Calculated properties

## (001) rock-salt SrPo surface, film 16.9 angstroms in thickness
v2-sregTM results
ionization energy: 4.50 eV

## Cd5Se3Te2 [R3m], (010) surface, 6.6 Å film
AM05 results
ionization energy: 5.36 eV

## Nb2Mo2S3Se5 [Cm], sheet, 2 layers
HSE06+D3(BJ) results
remark: doubtful
ionization energy: 6.07 eV

## (010) K2SrZn2S4 surface [C2/m], film 8.0 angstroms in thickness
HSE06 results
ionization energy: 4.85 eV

## Ge2O3, Se_O in a sheet, on 1 of 18 sublattice sites
revTPSS results
remark: doubtful
ionization energy: 5.80 eV

## (11-20) RbAgF2 surface [R-3m], film 12.3 angstroms in thickness
HSE06 results
ionization energy: 5.90 eV

## (100) HfSnGe2O8 surface [Cmmm], film 9.7 angstroms in thickness
r2SCAN results
ionization energy: 8.06 eV

## KHgS [C2/m], (001) surface, 7.1 Å film
PBEsol results
ionization energy: 3.09 eV

## BaPb2C2O6F2 [R-3m], sheet, 2 layers
r²SCAN+rVV10 results
ionization energy: 5.52 eV

## (100) AlHfNbO6 surface [P42nm], film 9.3 angstroms in thickness
LDA results
ionization energy: 7.91 eV

## (11-20) wurtzite AlP surface [P63mc], film 3.9 angstroms in thickness
LDA results
ionization energy: 6.13 eV

## Sb4STe5 [C2/m], sheet, 1 layer
r²SCAN+D3(BJ) results
ionization energy: 4.95 eV

## LiZnCl3 [Cmc21], freestanding sheet, number of layers: 3
vdW-DF3-opt2 results
ionization energy: 7.90 eV

## (010) CuInSTe surface [Cc], film 4.1 angstroms in thickness
HSE06 results
ionization energy: 5.65 eV

## (010) Al5PAsSb3 surface [Imm2], film 8.4 angstroms in thickness
sX-LDA results
ionization energy: 5.27 eV

## (010) In3PSb2 surface [Cm], film 20.1 angstroms in thickness
HSE06 results
ionization energy: 4.85 eV

## PtS2 [P63mc], freestanding sheet, number of layers: 2
HSE06+D3(BJ) results
remark: doubtful
ionization energy: 6.49 eV

## (100) Li2BaGeO4 surface [I-42m], film 13.4 angstroms in thickness
PBEsol results
ionization energy: 5.93 eV

## TlCdSb, film with its surfaces parallel to the (010) planes, around 10 angstroms thick, outermost thallium swapped out for sodium
vdW-DF-C09 results
ionization energy: 3.94 eV

## (100) wurtzite-derived Mg2SbN3 surface, film 10.3 angstroms in thickness
vdW-DF3-opt2 results
ionization energy: 5.14 eV

## (010) CsHgBrI2 surface [P21/m], film 13.4 angstroms in thickness
r2SCAN results
ionization energy: 6.30 eV

## In2Sb4Te9 [Cm], freestanding sheet, 1-layer
r²SCAN+D4 results
remark: doubtful
ionization energy: 5.24 eV

## SrH2S2 [P-3m1], freestanding sheet, number of layers: 2
HSE06+D3 results
ionization energy: 5.98 eV

## (010) NbCrTe5 surface [P21/m], film 5.7 angstroms in thickness
PBEsol results
ionization energy: 4.55 eV

## (010) CdZn3S3Se surface [Cm], film 7.8 angstroms in thickness
HSE06 results
ionization energy: 6.75 eV

## (100) Cd3SnSe4 surface [I-42m], film 12.5 angstroms in thickness
N12 results
ionization energy: 5.01 eV

## MgV4S8 [F-43m], (001) surface, 9.7 Å film
r2SCAN results
ionization energy: 5.95 eV

## (100) Tl4InBr5 surface [I4/m], film 5.2 angstroms in thickness
LDA results
ionization energy: 5.57 eV

## GaN, film with its surfaces parallel to the (110) planes, around 8 angstroms thick, outermost gallium swapped out for scandium
PBEsol results
ionization energy: 3.10 eV

## SiSbTe3 [R-3], freestanding sheet, number of layers: 2
LDA results
ionization energy: 5.03 eV

## (100) Cd4MnS4Se surface [I-4], film 4.6 angstroms in thickness
PBEsol results
ionization energy: 5.31 eV

## (001) ullmannite-type IrSbS surface, film 9.0 angstroms in thickness
HSE06 results
ionization energy: 5.25 eV